At the r²SCAN level, tetragonal Gd4PbSe3 (I4/mmm, no. 139) shows a bulk modulus B of 70 GPa.
According to r²SCAN, orthorhombic CoGe2Rh (Pmn21, no. 31) has a bulk modulus B of 160 GPa.
At the r²SCAN level, hexagonal BaCuP (P63/mmc, no. 194) shows a bulk modulus B of 64 GPa.
At the GGA-PBE level, hexagonal B10Ho3W2 (P6/mmm, no. 191) shows a bulk modulus B of 224 GPa.